Calculated properties

When the reaction Ir(hfac)(CO)2(g) + 5/2 O3(g) → Ir(s) + CF3CHO(g) + 3/2 CF2O(g) + 1/2 CO2(g) + 3 CO(g) + 5/2 O2(g) (hfac: hexafluoroacetylacetonate) is calculated with CCSD(T) with measured sublimation enthalpies, the enthalpy change of the reaction at 298 K is -7.17 eV.
When the MoOCl4/SiH4 process 5 MoOCl4 (gas) + 8 SiH4 (gas) -> Mo5Si3 (solid) + 5 SiCl4 (gas) + 11 H2 (gas) + 5 H2O (gas) is calculated with CCSD(T) with measured sublimation enthalpies and rev-vdW-DF2's formation energy of the solid, the enthalpy change of the reaction at 298 K is -24.11 eV.
When the reaction Ni(tmeda)Cl2(g) + 1/3 (CH3)2NNH2(g) → Ni(s) + tmeda(g) + 2/3 HCN(g) + 2 HCl(g) (tmeda: tetramethylethylenediamine) is calculated with ωB97M-V with measured sublimation enthalpies (remark: this method missed its lab check), the enthalpy change of the reaction at 298 K is 1.89 eV.
When the reaction CoCp(CO)2(g) + 1/6 (CH3)2NNH2(g) → Co(s) + CpH(g) + 1/3 HCN(g) + 2 CO(g) is calculated with ωB97M-V with measured sublimation enthalpies (remark: this method missed its lab check), the enthalpy change of the reaction at 298 K is 0.23 eV.